First-principles data

[r2SCAN+rVV10//rev-vdW-DF2] the reaction NH3* + F* → NH2* + HF* on Mo(321) precovered with 10.8 F per nm², 1.11 nm² cell (remark: not checked against measurements): reaction energy (each species adsorbed separately) = 0.60 eV
[rev-vdW-DF2] surface reaction CH3OH_ads → CH3_ads + OH_ads at the Co/Si-terminated (110) surface of CoSi2 (remark: not checked against measurements): reaction energy (each species adsorbed separately) = -1.36 eV